{"compound": "La2Y2Ge2N", "space_group": "I4/mmm, #139", "method": "r2SCAN", "intraband plasma frequency [eV]": 2.04, "root-mean-square Fermi velocity [×10⁵ m/s]": 3.51, "electrical resistivity times electron MFP [×10⁻¹⁶ Ω m²]": 42.2, "lowest Drude plasma frequency [eV]": 0.60, "largest principal plasma frequency [eV]": 2.46, "product of resistivity and electron mean free path along the most favourable axis [×10⁻¹⁶ Ω m²]": 29.0}
{"compound": "KHgPuSe3", "space_group": "Cmcm, #63", "method": "r2SCAN+rVV10", "Vzz(Hg) [×10²¹ V/m²]": -19.1, "η of the EFG at Hg": 0.40}